Calculated properties

[ωB97M-V//ωB97X-D3(BJ)] reactant-side complex (gas-phase ligand exchange, HfH3F + BH3 → HfH4 + BH2F), singlet (remark: not checked against measurements): ΔH_298 with respect to the isolated reactants = -227.5 kJ mol⁻¹
[PW6B95-D3(BJ)//ωB97X-D3(BJ)] intermediate of the gas-phase oxidative addition TaHCp2 + SiH4 → TaH2(SiH3)Cp2, triplet, with both the old and the new bonds (remark: not checked against measurements; strong spin-orbit coupling is left out): ΔH_298 with respect to the isolated reactants = 61.1 kJ mol⁻¹
[PW6B95-D3(BJ)//ωB97X-D3(BJ)] intermediate of the gas-phase ligand exchange ScCp2Cl + Al(CH3)3 → Sc(CH3)Cp2 + Al(CH3)2Cl, singlet, with both the old and the new bonds (remark: not checked against measurements): ΔH_298 with respect to the isolated reactants = -121.1 kJ mol⁻¹
[r2SCAN-D4//ωB97X-D3(BJ)] reactant complex of the gas-phase ligand exchange TaH3Cp2 + Al(CH3)3 → TaH3(CH3)Cp + Al(CH3)2Cp, singlet (remark: not checked against measurements): ΔH_298 with respect to the isolated reactants = -69.6 kJ mol⁻¹
[PW6B95-D3(BJ)//ωB97X-D3(BJ)] post-reaction complex for the gas-phase ligand metathesis ReF6 + AlH(CH3)2 → ReHF5 + Al(CH3)2F, doublet (remark: not checked against measurements; strong spin-orbit coupling is left out): ΔH_298 with respect to the isolated reactants = -231.1 kJ mol⁻¹
[PBE0-D3(BJ)//ωB97X-D3(BJ)] the reactant complex of the gas-phase oxidative addition Ru(CH2CHCHCH2)(CO)2 + H2O → RuH(CH2CHCHCH2)(OH)(CO)2, singlet (remark: not checked against measurements): ΔH_298 with respect to the isolated reactants = -51.1 kJ mol⁻¹
[ωB97M-V//ωB97X-D3(BJ)] an intermediate of the gas-phase reaction CoCp(CO) + Si(OH)3(Si(OH)3) → Co(Si(OH)3)2Cp(CO), triplet, with both the old and the new bonds; second reactant: a molecular model of an oxygen vacancy, which is an Si-Si bond; surface modeled: silica (remark: not checked against measurements): ΔH_298 with respect to the isolated reactants = -26.5 kJ mol⁻¹
[ωB97M-V//ωB97X-D3(BJ)] intermediate in the gas-phase exchange of ligands between ReCl5 and Al(CH3)3 to give Re(CH3)Cl4 and Al(CH3)2Cl, triplet, with both the old and the new bonds (remark: not checked against measurements; strong spin-orbit coupling is left out): ΔH_298 with respect to the isolated reactants = -104.4 kJ mol⁻¹
[PW6B95-D3(BJ)//ωB97X-D3(BJ)] prereaction complex for gas-phase formation of WO(OH)2F2 and HF from WO(OH)F3 and H2O by protonolysis, singlet (remark: not checked against measurements): ΔH_298 with respect to the isolated reactants = -71.0 kJ mol⁻¹
[r2SCAN-D4//ωB97X-D3(BJ)] product complex of the gas-phase protolysis YCp3 + HCl → YCp2Cl + CpH, singlet (remark: not checked against measurements): ΔH_298 with respect to the isolated reactants = -109.3 kJ mol⁻¹
[r2SCAN-D4//ωB97X-D3(BJ)] the reactant complex of the gas-phase ligand exchange TaI5 + Al(N(CH3)2)3 → Ta(N(CH3)2)I4 + Al(N(CH3)2)2I, singlet (remark: not checked against measurements): ΔH_298 with respect to the isolated reactants = -24.5 kJ mol⁻¹
[PBE0-D3(BJ)//ωB97X-D3(BJ)] product complex of the gas-phase abstraction Ru(Me-amd)2(CO)2 + OH → Ru(CH3NC(CH2)NCH3)(Me-amd)(CO)2 + H2O, doublet; Me-amd: N,N'-dimethylacetamidinate (remark: not checked against measurements): ΔH_298 with respect to the isolated reactants = -119.0 kJ mol⁻¹
[PBE0-D3(BJ)//ωB97X-D3(BJ)] reactant complex (RC) of the oxidative addition NiCl2(g) + CH3OH(g) → NiH(CH3O)Cl2(g), triplet (remark: not checked against measurements): ΔH_298 with respect to the isolated reactants = -90.3 kJ mol⁻¹
[PBE0-D3(BJ)//ωB97X-D3(BJ)] prereaction complex for gas-phase formation of Ta(CH3O)2Br3 and HBr from Ta(CH3O)Br4 and CH3OH by protonolysis, singlet (remark: not checked against measurements): ΔH_298 with respect to the isolated reactants = -86.3 kJ mol⁻¹
[PW6B95-D3(BJ)//ωB97X-D3(BJ)] product complex of the gas-phase ligand exchange Rh(acac)(cod) + BCl3 → Rh(cod)Cl + BCl2OC(CH3)(CHC(CH3)(O)), singlet; acac: acetylacetonate, cod: 1,5-cyclooctadiene (remark: not checked against measurements): ΔH_298 with respect to the isolated reactants = -146.8 kJ mol⁻¹
[PBE0-D3(BJ)//ωB97X-D3(BJ)] reactant-side complex (gas-phase ligand exchange, TiH3I + AlH3 → TiH4 + AlH2I), singlet (remark: not checked against measurements): ΔH_298 with respect to the isolated reactants = -199.4 kJ mol⁻¹